DFT results

crystal & theory & remark & energy change on moving the defect from bulk CuAl$_{2}$ to the boundary (negative if energetically favourable) [eV] \\
\hline
diffusion of the Cu vacancy along the (101)[010] symmetric tilt grain boundary in θ-CuAl2 & r2SCAN & not checked against measurements; a lower structure of the clean boundary exists & -0.08 \\